Calculated properties

compound, symmetry, functional, slope of Eg versus pressure [meV/GPa], computed ∂Eg/∂(ln V) [eV], computed change in the smallest direct energy gap per unit volumetric strain [eV], incompressibility K [GPa]
Ba5SnTe6, C2/m, r2SCAN+rVV10, -93.3, 3.15, 3.01, 33.8
Cd4ZnSe5, R3m, r2SCAN+rVV10, 36.8, -2.05, -2.05, 55.7
Cd2ScSbO6, R3, DFT-r2SCAN, 33.2, -5.40, -5.40, 163
InAlN2, Pna2_1, DFT-r2SCAN, 29.4, -5.13, -5.13, 174